First-principles data

Q: What does DFT-PBEsol give for β-iron monoboride in Pnma (ferromagnetic)?
A: The magnetic moment per atom is 0.56 μB/atom.
When FeB (FeB type, Pnma) is measured, the saturation moment per atom is 0.56 μB (bulk magnetic measurements).

Q: What does DFT-r2SCAN give for TaGeC2 in P3m1 (P3m1 order with 12% unlike pairs)?
A: The DOS within ~0.4 eV of E_F is 0.202 states/eV per atom and the energy relative to the P63mc ordering is -146.5 meV/atom.